Computed values

According to LDA, a neutral vacant ruthenium site (Va_Ru) in RuNb5 in P4/mmm, tetragonal (24-atom supercell, Nb-rich conditions) (remark: doubtful: it includes the strain energy of another functional's geometry) has a formation enthalpy of 2.5 eV. According to r2SCAN, a (11-20)-oriented surface of V2CSn MAX phase in P6_3/mmc, hexagonal (d_slab = 7.7 Å) has a mean nearest-neighbour distance of 2.185 Å, an extent of the slab's atomic coordinates along the surface normal of 6.689 Å and a minimum atomic pair distance r_min of 1.928 Å. At the OFR2 level, SnIr2Ba2Si in P4mm, tetragonal shows an electronic density of states near the Fermi level (within about 0.4 eV) of 0.579 states/eV per atom. According to HISS, a neutral vacant oxygen site (Va_O) (next to 1 Ge) in FeBa2Ge2O7 in P-42_1m, tetragonal (48-atom host supercell) (remark: doubtful) has a calculated largest spacing between adjacent energy levels near the Fermi level of 3.413 eV. According to PBEsol, the (110) surface of Nb2WMo6 in C2/m (8.4 Å film) has a work function of 4.1 eV. At the BLYP level, an indium-for-palladium substitution (In_Pd) in antiperovskite PdCo3N (on 1 of 8 sublattice sites) (remark: doubtful: it includes the strain energy of another functional's geometry) shows an energy of substitution of 0.4 eV. At the optB88-vdW level, a neutral Se interstitial in Ta2W2Se7Te in Pm (24-atom cell, from the pure elements) (remark: doubtful: it includes the strain energy of another functional's geometry) shows a formation enthalpy of 2.6 eV. At the r2SCAN level, Mn substituting for Cu in Ta4CuGa in I422 (1 in 4) shows an electronic density of states near the Fermi level (within about 0.4 eV) of 0.722 states/eV per atom. At the HSE06 level, a (0 0 1)-oriented surface of Cu4CaP2 in P4_2/mnm, tetragonal (d_slab = 5.6 Å) shows a calculated band gap of 0.0 eV. At the r2SCAN level, a (0 1 0)-oriented surface of anticotunnite dilithium sulfide (d_slab = 9.4 Å) shows an E_surf of 0.6 J/m². At the HSEsol level, SrBaNaO6I in F-43m, cubic shows a me* of 0.46 m₀. At the r2SCAN+SOC level, a neutral nitrogen interstitial (N_i) in cubic Laves phase lanthanum dialuminide (24-atom host supercell) shows an electronic density of states near the Fermi level (within about 0.4 eV) of 0.516 states/eV per atom. According to PBEsol, AgLaCs2I6 in P-3m1, trigonal (remark: without LO-TO splitting) has a highest-frequency Γ mode without LO–TO splitting of 151 cm-1. According to PBEsol, Ag4Sc in I4/m, tetragonal has a formation energy per atom of -0.2 eV/atom. At the PBEsol level, the (100) surface of LaAu2GaSi in P4/nmm (6.5 Å film) shows a calculated band gap of 0.0 eV. According to r2SCAN+rVV10, a (11-20)-oriented surface of AuScSi in P-6m2, hexagonal (d_slab = 4.2 Å) has an electronic density of states near the Fermi level (within about 0.2 eV) of 0.732 states/eV per atom. At the PBEsol level, PtAu2Zn in P4mm shows a formation energy per atom of -0.2 eV/atom. According to vdW-DF-cx, a (1 1 0)-oriented surface of ZnLa2Mg in P4/mmm, tetragonal (d_slab = 10.7 Å) (remark: doubtful: it includes the strain energy of another functional's geometry) has an E_surf of 1.1 J/m². According to r2SCAN+rVV10, a neutral vacant phosphorus site (Va_P) (site 2 of 2) in In4NP3 in Amm2, orthorhombic (32-atom supercell, referenced to the pure elements) has a formation enthalpy of 1.6 eV. At the r2SCAN+D3(BJ) level, a (11-20)-oriented surface of ZnCd4Se5 in R3m, rhombohedral (d_slab = 6.3 Å) shows a calculated band gap of 1.9 eV. At the HSE03 level, a bromine-for-chlorine substitution (Br_Cl) in Bi4BaO6Cl2 in I4/mmm, tetragonal (on 1 of 4 sublattice sites) shows an electronic density of states near the Fermi level (within about 0.4 eV) of 0.091 states/eV per atom. At the vdW-DF-cx level, the (10-10) surface of Mg6MnGa2 in P-62m (13.9 Å film) (remark: not the ground state; doubtful) shows a spin polarization near the Fermi level of -38.96 %. At the MS-B86bl level, a titanium-for-silicon substitution (Ti_Si) in B2 ruthenium monosilicide (on 1 of 16 sublattice sites) (remark: doubtful: it includes the strain energy of another functional's geometry) shows an energy of substitution of -0.7 eV. According to vdW-DF3-opt1, a (1 0 0)-oriented surface of RhCaSb2 in P4/nmm, tetragonal (d_slab = 4.3 Å) (remark: doubtful) has an electronic density of states near the Fermi level (within about 0.2 eV) of 0.926 states/eV per atom. According to HSE06, Li4Ge2S3O3 in P1, triclinic has a volume per atom of 15 Å³/atom. At the rev-vdW-DF2 level, GaAlTi6C in F-43m, cubic shows an electronic density of states near the Fermi level (within about 0.4 eV) of 1.079 states/eV per atom, a spin polarization near the Fermi level of -3.51 % and a highest spin magnetic moment among all atomic sites of 0.253 μ_B. According to r2SCAN, an aluminum-for-scandium substitution (Al_Sc) (site 1 of 2) in SnSc6Se5 in C2/m, monoclinic (on 1 of 24 sublattice sites) has a unit-cell edge length a of 6.786 Å, a length of lattice vector b of 11.77 Å, a lattice parameter c of 6.789 Å, a doped-site bond distance d_avg, averaged over the 6 nearest neighbours of 2.733 Å and a relative variation of the volume per atom of 0.178 %. At the LDA level, an arsenic-for-oxygen substitution (As_O) (next to 4 Sc) in scandium dioxide in C2/m, monoclinic (on 1 of 16 sublattice sites) shows a total magnetic moment per cell of 1 μ_B and a highest spin magnetic moment among all atomic sites of 0.692 μ_B. At the HISS level, a (11-20)-oriented surface of GaPtCa in P-6m2, hexagonal (d_slab = 8.6 Å) shows an electronic density of states near the Fermi level (within about 0.2 eV) of 0.484 states/eV per atom. According to HSE03, an iron-for-rhodium substitution (Fe_Rh) in Rh6B2Sn3Bi2 in P-62m, hexagonal (on 1 of 12 sublattice sites) has an electronic density of states near the Fermi level (within about 0.4 eV) of 0.334 states/eV per atom. According to r2SCAN+D3(BJ), Y substituting for Ta in TaSn3SSe7 in P3m1 (1 in 4) has an energy of substitution of -3.4 eV. At the PET-OMat-S (machine-learned potential) level, Hf3Zr6Ti3Fe2Se4 in P31m shows a B0 of 117 GPa.